Simulation summary

Y6Ru4ZnCd intermetallic [#123], (2,2) superlattice by DFT-r2SCAN (remark: doubtful: differences from other cells or methods may come from unequal k-meshes, smearings or other settings) -> Zn–neighbour distance averaged over the 14 closest atoms 3.243 Å, Cd–neighbour distance averaged over the 14 closest atoms 3.406 Å
zinc silicon phosphide [#160] by MACE-MPA-0 (machine-learned potential) -> mean atomic volume 19.6 Å3/atom
Sc6BC [P2/m], 1 + 1 superlattice by PET-OMat-S (machine-learned potential) -> mean atomic volume 20.5 Å3/atom
Mg2Si [Fm-3m] by DFT-HSE06 -> calculated bandgap energy 0.59 eV [measured: band gap 0.78 eV (antifluorite, indirect, extrapolated to 0 K, electrical measurements)]
MgAlY6C2 [P4/mmm], 1 + 1 superlattice by DFT-HSE06 -> calculated bandgap energy 0.00 eV
rock-salt zirconium monocarbide [#225] by rev-vdW-DF2 -> electronic density of states near the Fermi level (within about 0.4 eV) 0.163 states/eV per atom, VRH shear modulus G 168.9 GPa, Hill Young's modulus E_H 408.7 GPa, elastic constant C11 490.2 GPa, elastic constant C12 107.2 GPa, elastic constant C44 155.3 GPa [measured: shear modulus 168 GPa (average shear modulus), Young's modulus 380 GPa (face-centred cubic, 293 K), C11 470 GPa (rock salt (B1)), C12 98.7 GPa (rock salt, single crystal), C44 160 GPa (rock salt (B1))]
I2Pb3SSe [#10], (2,2) superlattice by PET-MAD-S 1.6 (machine-learned potential) -> ΔH_f -0.79 eV/atom
Ti4CdAu intermetallic [#59], (2,2) superlattice by mBEEF (remark: doubtful: it includes the strain energy of another functional's geometry) -> ΔH_f -0.26 eV/atom
Co2Ni2SnSi (cobalt nickel tin silicide) [#26], (1,1) superlattice by MACE-MPA-0 (machine-learned potential) -> ΔH_f -0.21 eV/atom
CoNiCuAl3 intermetallic [#47], (1,1) superlattice by SevenNet-0 (machine-learned potential) -> ΔH_f -0.52 eV/atom
Ni4CuAgPb2 [Pmm2], 1 + 1 superlattice by MACE-MPA-0 (machine-learned potential) -> VRH shear modulus G 28.90 GPa, Hill Young's modulus E_H 79.27 GPa, maximum phonon frequency at Γ (simulation cell) 179.9 cm^-1, Hill-averaged Poisson ratio 0.371, v_L (polycrystal) 3.530 km s⁻¹, polycrystalline transverse sound velocity 1.597 km s⁻¹
Mn2Al4GaGe [P-6m2], 1 + 1 superlattice by DFT-PBEsol -> electronic density of states near the Fermi level (within about 0.4 eV) 0.698 states/eV per atom, spin polarization around the Fermi energy -27.15 %, highest spin magnetic moment among all atomic sites 0.925 μ_B
GePtSi [#123], (2,2) superlattice by DFT-PBEsol -> ΔH_f -0.42 eV/atom
CaFeRuNi3 intermetallic [#191], (1,1) superlattice by DFT (LDA) -> magnetic moment 0.75 μB/atom
MnFeCo2Ge2 (manganese iron cobalt germanide) [#26], (1,1) superlattice by DFT (LDA) -> electronic density of states near the Fermi level (within about 0.4 eV) 0.833 states/eV per atom, spin polarization around the Fermi energy -44.97 %, highest spin magnetic moment among all atomic sites 3.044 μ_B
SnGeSe4 [P2221], 4 + 4 superlattice by MACE-MPA-0+D3(BJ) (machine-learned potential) -> ΔH_f -0.30 eV/atom